DFT results

Br9 Ca2 Cs3 Tl1 (space group P-3m1) by r2SCAN+rVV10 → energy of formation -1.89 eV/atom